compound & symmetry & system & functional & remark & calculated widest gap in the density of states around E$_{F}$ [eV] & calculated energy gap between occupied and unoccupied states [eV] \\
\hline
rhombohedral barium hexafluoroplumbate(IV) & No. 166 & neutral lead interstitial (Pb$_\text{i}$), under +1.6% of biaxial strain in the (0001) plane, 24-atom cell & HSE06@PBE & - & 4.006 & 4.006 \\
InGaSe$_{2}$ & - & zinc-on-indium substitution (ZnIn) in a sheet, 1 in 8 & PBEsol+D3 & doubtful: the moment doesn't fit the electron count, so bands are partly filled on this k-mesh & 1.476 & 0.000 \\
half-Heusler ScAuSn & F-43m & - & DFT-HSE06 & - & 0.318 & 0.318 \\
tetragonal ScInAl$_{2}$N$_{4}$ & No. 82 & tin-on-scandium substitution (SnSc), 1 in 4 & DFT-PBE & - & 2.115 & 0.000 \\